DFT results

Calculations on a Ga atom (with a share of the trapped electrons; neighbours O at 1.86, 1.89 and 1.92 Å; nearest metal Zn at 2.69 Å; 1.62 Å from the defect) at an O vacancy (charge 0; the missing O was bonded to 1 Ga and 3 Zn; nearest metals Ga at 1.6 Å, Zn at 1.8 Å, Zn at 1.8 Å, Zn at 3.1 Å and Ga at 3.4 Å) in amorphous InGaZnO4 (cooled at 3 K/ps) with r2SCAN (remark: such values missed their lab check; a learned potential made the glass; the sign means little, as η is near 1) yield a NQCC C_Q for Ga-71 of -15.2 MHz and a ηQ of 0.93.